Crystal; Symmetry; Theory; Remark; Energy of mixing from BaCaF4 and SrCaF4 in the R-3m structure [meV/atom]
BaSrCa2F8; P2/m; WC; doubtful: it includes the strain energy of another functional's geometry; 5.236